Task: estimate the PET-OMat-S (machine-learned potential) result for zinc-blende SiGe in F-43m.
Answer: energy difference ΔE with respect to the R3m phase 5.00 meV atom⁻¹

Q: What does DFT-r2SCAN give for PdHg₂Zn in Pmm2?
A: The average DOS within approximately ±0.2 eV of the Fermi level is 0.311 states/eV per atom and the average band velocity magnitude at EF is 9.603 10⁵ m/s.